First-principles data

According to rVV10, Mo3NiZr2 in R-3m has a mean atomic volume of 17.6 Å³/atom.